First-principles data

Q: What does MACE-MPA-0 (machine-learned potential) give for cadmium selenide (CdSe) (P63/mmc)?
A: The energy relative to the wurtzite structure is 185.6 meV/atom.

Task: estimate the revTPSS result for rock-salt ZnO (Fm-3m).
Answer: energy relative to the wurtzite structure 33.91 meV/atom

Task: estimate the PBE result for zinc-blende BeO (remark: doubtful: it includes the strain energy of another functional's geometry).
Answer: energy relative to the wurtzite structure 6.90 meV/atom

Task: estimate the AM05 result for zinc telluride (ZnTe) (R3m) (remark: doubtful: it includes the strain energy of another functional's geometry).
Answer: energy relative to the wurtzite structure -4.77 meV/atom

Task: estimate the PET-OMat-S (machine-learned potential) result for cadmium sulfide (CdS) (P63/mmc).
Answer: energy relative to the wurtzite structure 179.5 meV/atom